Calculated properties

Q: What does r2SCAN+rVV10 give for Hf<sub>0.5</sub>Zr<sub>0.5</sub>O<sub>2</sub> in the tetragonal P42/nmc phase with 12.5% yttrium and 6.25% molybdenum substitution on the cation sublattice (fully relaxed Hf<sub>13</sub>Zr<sub>13</sub>Y<sub>4</sub>Mo<sub>2</sub>O<sub>64</sub> supercell, one special quasi-random structure) (remark: the tetragonal cell is distorted, and is tetragonal only on average)?
A: The Y effective coordination number is 7.6, the mean Y bond length is 2.304 angstrom, the Hf effective coordination number is 6.6, the mean Hf bond length is 2.137 angstrom, the Zr effective coordination number is 6.9 and the mean Zr bond length is 2.160 angstrom.

Task: estimate the r2SCAN+rVV10 result for antipolar o-HfO<sub>2</sub> (Pbca) with 12.5% Y cation substitution compensated by 3.12% vacancies on the O sublattice (polar-phase (111) in-plane lattice, ε<sub>∥</sub> = -2%, this phase in its lowest-energy epitaxial orientation, single quasirandom Hf<sub>28</sub>Y<sub>4</sub>O<sub>62</sub> supercell).
Answer: Y effective coordination number 6.8, mean Y bond length 2.272 angstrom, Hf effective coordination number 6.6, mean Hf bond length 2.115 angstrom, O effective coordination number 3.4 and mean O bond length 2.127 angstrom